Simulation summary

At the DFT-r2SCAN level, Ta7Si in C2/m shows an energy relative to competing phases of 21 meV/atom and a total DOS at the Fermi energy of 0.86 per eV per atom.